Simulation summary

crystal; method; remark; result
Si₁₋ₓGeₓ (x = 0.96875)/Si₁₋ₓGeₓ (x = 0.03125), coherently strained to (001)-oriented Si₀.₂₅Ge₀.₇₅; HSE06 + spin-orbit coupling; -; "E_c(Si₀.₉₆₈₇₅Ge₀.₀₃₁₂₅) - E_c(Si₀.₀₃₁₂₅Ge₀.₉₆₈₇₅) -0.713 eV; E_v(Si₀.₀₃₁₂₅Ge₀.₉₆₈₇₅) - E_v(Si₀.₉₆₈₇₅Ge₀.₀₃₁₂₅) 0.602 eV; theoretical E_g(Si₀.₀₃₁₂₅Ge₀.₉₆₈₇₅) 0.739 eV; theoretical E_g(Si₀.₉₆₈₇₅Ge₀.₀₃₁₂₅) 0.629 eV"
PbHfO₃/SrₓPb₁₋ₓHfO₃ (x = 0.5), coherently strained to (001)-oriented SrZrO₃; a dielectric-dependent hybrid + spin-orbit coupling; this method failed a lab check: barrier for electrons; E_c(Sr₀.₅Pb₀.₅HfO₃) - E_c(PbHfO₃) 0.751 eV
PbSnₓTi₁₋ₓO₃ (x = 0.75)/LaInO₃, coherently strained to (001)-oriented PbSn₀.₇₅Ti₀.₂₅O₃; a dielectric-dependent hybrid + spin-orbit coupling; this method failed a lab check: barrier for electrons; E_c(LaInO₃) - E_c(PbSn₀.₇₅Ti₀.₂₅O₃) 1.139 eV
InₓGa₁₋ₓAs (x = 0.3125)/In₀.₈₁₂₅Ga₀.₁₈₇₅As₀.₉₃₇₅P₀.₀₆₂₅, coherently strained to (110)-oriented InP; HSE06 + spin-orbit coupling; -; "E_c(In₀.₈₁₂₅Ga₀.₁₈₇₅As₀.₉₃₇₅P₀.₀₆₂₅) - E_c(In₀.₃₁₂₅Ga₀.₆₈₇₅As) 0.006 eV; E_v(In₀.₃₁₂₅Ga₀.₆₈₇₅As) - E_v(In₀.₈₁₂₅Ga₀.₁₈₇₅As₀.₉₃₇₅P₀.₀₆₂₅) -0.040 eV; theoretical E_g(In₀.₃₁₂₅Ga₀.₆₈₇₅As) 0.537 eV; theoretical E_g(In₀.₈₁₂₅Ga₀.₁₈₇₅As₀.₉₃₇₅P₀.₀₆₂₅) 0.504 eV"
AlSb/InₓGa₁₋ₓSb (x = 0.125), coherently strained to (001)-oriented In₀.₁₂₅Ga₀.₈₇₅Sb; HSE06 + spin-orbit coupling; -; "E_c(In₀.₁₂₅Ga₀.₈₇₅Sb) - E_c(AlSb) -0.644 eV; E_v(AlSb) - E_v(In₀.₁₂₅Ga₀.₈₇₅Sb) -0.477 eV; theoretical E_g(AlSb) 1.537 eV; theoretical E_g(In₀.₁₂₅Ga₀.₈₇₅Sb) 0.416 eV"
In₀.₄₃₇₅Ga₀.₅₆₂₅As₀.₂₅P₀.₇₅/InₓGa₁₋ₓP (x = 0.375), coherently strained to (001)-oriented In₀.₅Al₀.₅P; HSE06 + spin-orbit coupling; -; "E_c(In₀.₃₇₅Ga₀.₆₂₅P) - E_c(In₀.₄₃₇₅Ga₀.₅₆₂₅As₀.₂₅P₀.₇₅) 0.167 eV; E_v(In₀.₄₃₇₅Ga₀.₅₆₂₅As₀.₂₅P₀.₇₅) - E_v(In₀.₃₇₅Ga₀.₆₂₅P) 0.093 eV; theoretical E_g(In₀.₄₃₇₅Ga₀.₅₆₂₅As₀.₂₅P₀.₇₅) 1.635 eV; theoretical E_g(In₀.₃₇₅Ga₀.₆₂₅P) 1.895 eV"
Hg0.25Cd0.5Mg0.25S0.5Se0.375Te0.125/Hg0.6875Zn0.25Cd0.0625Se on ZnTe(001); HSE06 + spin-orbit coupling; -; "E_c(Hg₀.₆₈₇₅Zn₀.₂₅Cd₀.₀₆₂₅Se) - E_c(Hg₀.₂₅Cd₀.₅Mg₀.₂₅S₀.₅Se₀.₃₇₅Te₀.₁₂₅) -0.726 eV; E_v(Hg₀.₂₅Cd₀.₅Mg₀.₂₅S₀.₅Se₀.₃₇₅Te₀.₁₂₅) - E_v(Hg₀.₆₈₇₅Zn₀.₂₅Cd₀.₀₆₂₅Se) -0.313 eV; theoretical E_g(Hg₀.₂₅Cd₀.₅Mg₀.₂₅S₀.₅Se₀.₃₇₅Te₀.₁₂₅) 1.359 eV; theoretical E_g(Hg₀.₆₈₇₅Zn₀.₂₅Cd₀.₀₆₂₅Se) 0.320 eV"
AlₓGa₁₋ₓAs (x = 0.875)/GaAs, coherently strained to (001)-oriented Al₀.₈₇₅Ga₀.₁₂₅As; HSE06 + spin-orbit coupling; -; "E_c(GaAs) - E_c(Al₀.₈₇₅Ga₀.₁₂₅As) -0.186 eV; E_v(Al₀.₈₇₅Ga₀.₁₂₅As) - E_v(GaAs) -0.525 eV; theoretical E_g(Al₀.₈₇₅Ga₀.₁₂₅As) 1.985 eV; theoretical E_g(GaAs) 1.274 eV"
Al₀.₃₁₂₅Ga₀.₆₈₇₅As₀.₄₃₇₅P₀.₅₆₂₅/InₓGa₁₋ₓP (x = 0.1875), coherently strained to (001)-oriented In₀.₁₈₇₅Ga₀.₈₁₂₅P; HSE06 + spin-orbit coupling; -; "E_c(In₀.₁₈₇₅Ga₀.₈₁₂₅P) - E_c(Al₀.₃₁₂₅Ga₀.₆₈₇₅As₀.₄₃₇₅P₀.₅₆₂₅) 0.104 eV; E_v(Al₀.₃₁₂₅Ga₀.₆₈₇₅As₀.₄₃₇₅P₀.₅₆₂₅) - E_v(In₀.₁₈₇₅Ga₀.₈₁₂₅P) 0.072 eV; theoretical E_g(Al₀.₃₁₂₅Ga₀.₆₈₇₅As₀.₄₃₇₅P₀.₅₆₂₅) 2.025 eV; theoretical E_g(In₀.₁₈₇₅Ga₀.₈₁₂₅P) 2.201 eV"
LaAl0.25In0.75O3/AgTaO3 on LaAl0.25In0.75O3(001); a dielectric-dependent hybrid + spin-orbit coupling; this method failed a lab check: barrier for electrons; E_c(AgTaO₃) - E_c(LaAl₀.₂₅In₀.₇₅O₃) -1.558 eV
Al₀.₂₅Ga₀.₇₅As₀.₂₅P₀.₇₅/GaAs₁₋ₓPₓ (x = 0.75), coherently strained to (110)-oriented GaAs; HSE06 + spin-orbit coupling; -; "E_c(GaAs₀.₂₅P₀.₇₅) - E_c(Al₀.₂₅Ga₀.₇₅As₀.₂₅P₀.₇₅) -0.076 eV; E_v(Al₀.₂₅Ga₀.₇₅As₀.₂₅P₀.₇₅) - E_v(GaAs₀.₂₅P₀.₇₅) -0.139 eV; theoretical E_g(Al₀.₂₅Ga₀.₇₅As₀.₂₅P₀.₇₅) 1.919 eV; theoretical E_g(GaAs₀.₂₅P₀.₇₅) 1.704 eV"
PbZrₓSn₁₋ₓO₃ (x = 0.25)/LaScO₃, coherently strained to (001)-oriented PbZr₀.₂₅Sn₀.₇₅O₃; a dielectric-dependent hybrid + spin-orbit coupling; this method failed a lab check: barrier for electrons; E_c(LaScO₃) - E_c(PbZr₀.₂₅Sn₀.₇₅O₃) 1.683 eV
In0.25Al0.75As0.3125P0.6875/GaAs on GaAs(001); HSE06 + spin-orbit coupling; -; "E_c(GaAs) - E_c(In₀.₂₅Al₀.₇₅As₀.₃₁₂₅P₀.₆₈₇₅) -0.043 eV; E_v(In₀.₂₅Al₀.₇₅As₀.₃₁₂₅P₀.₆₈₇₅) - E_v(GaAs) -0.682 eV; theoretical E_g(In₀.₂₅Al₀.₇₅As₀.₃₁₂₅P₀.₆₈₇₅) 2.029 eV; theoretical E_g(GaAs) 1.304 eV"
In₀.₆₈₇₅Ga₀.₃₁₂₅As₀.₈₇₅Sb₀.₁₂₅/InₓAl₁₋ₓSb (x = 0.1875), coherently strained to (001)-oriented GaSb; HSE06 + spin-orbit coupling; -; "E_c(In₀.₁₈₇₅Al₀.₈₁₂₅Sb) - E_c(In₀.₆₈₇₅Ga₀.₃₁₂₅As₀.₈₇₅Sb₀.₁₂₅) 1.335 eV; E_v(In₀.₆₈₇₅Ga₀.₃₁₂₅As₀.₈₇₅Sb₀.₁₂₅) - E_v(In₀.₁₈₇₅Al₀.₈₁₂₅Sb) -0.152 eV; theoretical E_g(In₀.₆₈₇₅Ga₀.₃₁₂₅As₀.₈₇₅Sb₀.₁₂₅) 0.124 eV; theoretical E_g(In₀.₁₈₇₅Al₀.₈₁₂₅Sb) 1.307 eV"
AlAs/InₓAl₁₋ₓAs (x = 0.25), coherently strained to (001)-oriented GaAs; HSE06 + spin-orbit coupling; -; "E_c(In₀.₂₅Al₀.₇₅As) - E_c(AlAs) 0.070 eV; E_v(AlAs) - E_v(In₀.₂₅Al₀.₇₅As) -0.251 eV; theoretical E_g(AlAs) 1.971 eV; theoretical E_g(In₀.₂₅Al₀.₇₅As) 1.791 eV"
KₓNa₁₋ₓTaO₃ (x = 0.5)/CaHfO₃, coherently strained to (001)-oriented SrTiO₃; a dielectric-dependent hybrid + spin-orbit coupling; this method failed a lab check: barrier for electrons; E_c(CaHfO₃) - E_c(K₀.₅Na₀.₅TaO₃) 2.653 eV
InAs0.9375Sb0.0625/Al0.75Ga0.25As0.0625Sb0.9375 on GaSb(001); HSE06 + spin-orbit coupling; -; "E_c(Al₀.₇₅Ga₀.₂₅As₀.₀₆₂₅Sb₀.₉₃₇₅) - E_c(InAs₀.₉₃₇₅Sb₀.₀₆₂₅) 1.405 eV; E_v(InAs₀.₉₃₇₅Sb₀.₀₆₂₅) - E_v(Al₀.₇₅Ga₀.₂₅As₀.₀₆₂₅Sb₀.₉₃₇₅) -0.202 eV; theoretical E_g(InAs₀.₉₃₇₅Sb₀.₀₆₂₅) 0.208 eV; theoretical E_g(Al₀.₇₅Ga₀.₂₅As₀.₀₆₂₅Sb₀.₉₃₇₅) 1.411 eV"
SrSnO₃/BaₓSr₁₋ₓHfO₃ (x = 0.5), coherently strained to (001)-oriented SrSnO₃; a dielectric-dependent hybrid + spin-orbit coupling; this method failed a lab check: barrier for electrons; E_c(Ba₀.₅Sr₀.₅HfO₃) - E_c(SrSnO₃) 1.947 eV
InAs/Al₀.₃₁₂₅Ga₀.₆₈₇₅As₀.₁₂₅Sb₀.₈₇₅, coherently strained to (001)-oriented InAs₀.₆₈₇₅P₀.₃₁₂₅; HSE06 + spin-orbit coupling; -; "E_c(Al₀.₃₁₂₅Ga₀.₆₈₇₅As₀.₁₂₅Sb₀.₈₇₅) - E_c(InAs) 1.107 eV; E_v(InAs) - E_v(Al₀.₃₁₂₅Ga₀.₆₈₇₅As₀.₁₂₅Sb₀.₈₇₅) -0.427 eV; theoretical E_g(InAs) 0.310 eV; theoretical E_g(Al₀.₃₁₂₅Ga₀.₆₈₇₅As₀.₁₂₅Sb₀.₈₇₅) 0.989 eV"
CaSnO3/K0.5Ag0.5TaO3 on KTa0.25Nb0.75O3(001); a dielectric-dependent hybrid + spin-orbit coupling; this method failed a lab check: barrier for electrons; E_c(K₀.₅Ag₀.₅TaO₃) - E_c(CaSnO₃) -0.365 eV
InₓAl₁₋ₓAs (x = 0.3125)/In₀.₁₈₇₅Ga₀.₈₁₂₅As₀.₃₇₅Sb₀.₆₂₅, coherently strained to (001)-oriented InP; HSE06 + spin-orbit coupling; -; "E_c(In₀.₁₈₇₅Ga₀.₈₁₂₅As₀.₃₇₅Sb₀.₆₂₅) - E_c(In₀.₃₁₂₅Al₀.₆₈₇₅As) -0.325 eV; E_v(In₀.₃₁₂₅Al₀.₆₈₇₅As) - E_v(In₀.₁₈₇₅Ga₀.₈₁₂₅As₀.₃₇₅Sb₀.₆₂₅) -0.913 eV; theoretical E_g(In₀.₃₁₂₅Al₀.₆₈₇₅As) 1.709 eV; theoretical E_g(In₀.₁₈₇₅Ga₀.₈₁₂₅As₀.₃₇₅Sb₀.₆₂₅) 0.471 eV"
InAs₁₋ₓPₓ (x = 0.0625)/InAs₁₋ₓPₓ (x = 0.375), coherently strained to (001)-oriented InAs₀.₉₃₇₅P₀.₀₆₂₅; HSE06 + spin-orbit coupling; -; "E_c(InAs₀.₆₂₅P₀.₃₇₅) - E_c(InAs₀.₉₃₇₅P₀.₀₆₂₅) 0.140 eV; E_v(InAs₀.₉₃₇₅P₀.₀₆₂₅) - E_v(InAs₀.₆₂₅P₀.₃₇₅) 0.080 eV; theoretical E_g(InAs₀.₉₃₇₅P₀.₀₆₂₅) 0.357 eV; theoretical E_g(InAs₀.₆₂₅P₀.₃₇₅) 0.578 eV"
AlₓGa₁₋ₓAs (x = 0.75)/AlAs, coherently strained to (001)-oriented Al₀.₃₇₅Ga₀.₆₂₅As; HSE06 + spin-orbit coupling; -; "E_c(AlAs) - E_c(Al₀.₇₅Ga₀.₂₅As) -0.141 eV; E_v(Al₀.₇₅Ga₀.₂₅As) - E_v(AlAs) 0.152 eV; theoretical E_g(Al₀.₇₅Ga₀.₂₅As) 1.969 eV; theoretical E_g(AlAs) 1.979 eV"
InAs₁₋ₓPₓ (x = 0.4375)/InAs, coherently strained to (001)-oriented GaSb; HSE06 + spin-orbit coupling; -; "E_c(InAs) - E_c(InAs₀.₅₆₂₅P₀.₄₃₇₅) -0.202 eV; E_v(InAs₀.₅₆₂₅P₀.₄₃₇₅) - E_v(InAs) -0.100 eV; theoretical E_g(InAs₀.₅₆₂₅P₀.₄₃₇₅) 0.565 eV; theoretical E_g(InAs) 0.263 eV"
GaAs/GaAs0.625Sb0.375 on GaAs(001); HSE06 + spin-orbit coupling; -; "E_c(GaAs₀.₆₂₅Sb₀.₃₇₅) - E_c(GaAs) 0.103 eV; E_v(GaAs) - E_v(GaAs₀.₆₂₅Sb₀.₃₇₅) -0.549 eV; theoretical E_g(GaAs) 1.304 eV; theoretical E_g(GaAs₀.₆₂₅Sb₀.₃₇₅) 0.859 eV"
AlₓGa₁₋ₓSb (x = 0.5)/In₀.₈₇₅Ga₀.₁₂₅As₀.₇₅Sb₀.₂₅, coherently strained to (110)-oriented Al₀.₃₇₅Ga₀.₆₂₅Sb; HSE06 + spin-orbit coupling; -; "E_c(In₀.₈₇₅Ga₀.₁₂₅As₀.₇₅Sb₀.₂₅) - E_c(Al₀.₅Ga₀.₅Sb) -1.216 eV; E_v(Al₀.₅Ga₀.₅Sb) - E_v(In₀.₈₇₅Ga₀.₁₂₅As₀.₇₅Sb₀.₂₅) 0.142 eV; theoretical E_g(Al₀.₅Ga₀.₅Sb) 1.176 eV; theoretical E_g(In₀.₈₇₅Ga₀.₁₂₅As₀.₇₅Sb₀.₂₅) 0.103 eV"
Zn₀.₅₆₂₅Mg₀.₄₃₇₅S₀.₆₈₇₅Se₀.₃₁₂₅/ZnSe, coherently strained to (001)-oriented ZnSe; HSE06 + spin-orbit coupling; -; "E_c(ZnSe) - E_c(Zn₀.₅₆₂₅Mg₀.₄₃₇₅S₀.₆₈₇₅Se₀.₃₁₂₅) -0.229 eV; E_v(Zn₀.₅₆₂₅Mg₀.₄₃₇₅S₀.₆₈₇₅Se₀.₃₁₂₅) - E_v(ZnSe) -0.701 eV; theoretical E_g(Zn₀.₅₆₂₅Mg₀.₄₃₇₅S₀.₆₈₇₅Se₀.₃₁₂₅) 3.253 eV; theoretical E_g(ZnSe) 2.323 eV"
InₓAl₁₋ₓSb (x = 0.1875)/InₓAl₁₋ₓSb (x = 0.0625), coherently strained to (001)-oriented In₀.₀₆₂₅Al₀.₉₃₇₅Sb; HSE06 + spin-orbit coupling; -; "E_c(In₀.₀₆₂₅Al₀.₉₃₇₅Sb) - E_c(In₀.₁₈₇₅Al₀.₈₁₂₅Sb) -0.001 eV; E_v(In₀.₁₈₇₅Al₀.₈₁₂₅Sb) - E_v(In₀.₀₆₂₅Al₀.₉₃₇₅Sb) 0.086 eV; theoretical E_g(In₀.₁₈₇₅Al₀.₈₁₂₅Sb) 1.432 eV; theoretical E_g(In₀.₀₆₂₅Al₀.₉₃₇₅Sb) 1.517 eV"
In0.25Al0.75As/GaAs on GaAs(001); HSE06 + spin-orbit coupling; -; "E_c(GaAs) - E_c(In₀.₂₅Al₀.₇₅As) -0.175 eV; E_v(In₀.₂₅Al₀.₇₅As) - E_v(GaAs) -0.312 eV; theoretical E_g(In₀.₂₅Al₀.₇₅As) 1.791 eV; theoretical E_g(GaAs) 1.304 eV"
InₓAl₁₋ₓN (x = 0.1875)/In₀.₀₆₂₅Al₀.₁₂₅Ga₀.₈₁₂₅N, coherently strained to (0001)-oriented GaN; HSE06 + spin-orbit coupling; -; "E_c(In₀.₀₆₂₅Al₀.₁₂₅Ga₀.₈₁₂₅N) - E_c(In₀.₁₈₇₅Al₀.₈₁₂₅N) -0.349 eV; theoretical E_g(In₀.₁₈₇₅Al₀.₈₁₂₅N) 3.668 eV; theoretical E_g(In₀.₀₆₂₅Al₀.₁₂₅Ga₀.₈₁₂₅N) 3.163 eV"
In0.3125Ga0.6875Sb/In0.9375Al0.0625As on GaSb(001); HSE06 + spin-orbit coupling; -; "E_c(In₀.₉₃₇₅Al₀.₀₆₂₅As) - E_c(In₀.₃₁₂₅Ga₀.₆₈₇₅Sb) -0.715 eV; E_v(In₀.₃₁₂₅Ga₀.₆₈₇₅Sb) - E_v(In₀.₉₃₇₅Al₀.₀₆₂₅As) 0.722 eV; theoretical E_g(In₀.₃₁₂₅Ga₀.₆₈₇₅Sb) 0.351 eV; theoretical E_g(In₀.₉₃₇₅Al₀.₀₆₂₅As) 0.359 eV"
InₓGa₁₋ₓAs (x = 0.125)/InP, coherently strained to (001)-oriented InP; HSE06 + spin-orbit coupling; -; "E_c(InP) - E_c(In₀.₁₂₅Ga₀.₈₇₅As) 0.192 eV; E_v(In₀.₁₂₅Ga₀.₈₇₅As) - E_v(InP) 0.576 eV; theoretical E_g(In₀.₁₂₅Ga₀.₈₇₅As) 0.616 eV; theoretical E_g(InP) 1.384 eV"